baddeleyite-type hafnium(IV) oxide, aluminum–titanium complex (Al_Hf–Ti_Hf), in the q = -1 charge state | r2SCAN meta-GGA (remark: such values missed their lab check) | initial-state O 1s core-level binding-energy shift relative to the perfect crystal (single atom 1.2 Å from the defect center, lower value of the 2 inequivalent sites at that distance) -0.22 eV | initial-state chemical shift of the oxygen 1s binding energy, referenced to the perfect lattice, for the atom with the higher value of 2 distinct kinds lying 1.2 Å from the centre of the defect -0.08 eV | initial-state O 1s core-level binding energy shift relative to the pristine crystal for an atom 2.3 Å from the defect center 0.18 eV | initial-state O 1s core-level binding energy shift relative to the pristine crystal for an atom 2.5 Å from the defect center -0.42 eV | initial-state O 1s core-level binding energy shift relative to the pristine crystal for an atom 2.6 Å from the defect center -0.32 eV | initial-state O 1s core-level binding energy shift relative to the pristine crystal for an atom 2.7 Å from the defect center -0.31 eV